Computed values

LaRhSb2, (100) film, about 13 Å thick (on the ordered crystal's own axes), with Lu for the outermost La by GGA-PBEsol -> work function 4.19 eV
Y8P3S4 (C2/m, No. 12), neutral Y vacancy (next to 2 P and 3 S), 30 atoms per supercell, pure elements as reference by vdW-DF-cx (remark: doubtful: it includes the strain energy of another functional's geometry) -> formation energy 3.21 eV
ZnBeTe2 (Pna21, No. 33), (010)-oriented surface, 16.5-Å-thick slab by GGA-PBEsol -> theoretical smallest direct gap 2.229 eV
Co17Sb (P-6m2, No. 187), dopants on mutually distant sites by r²SCAN -> lattice constant a 7.556 Å, lattice constant c 8.133 Å, shortest distance between the two Sb atoms 4.066 Å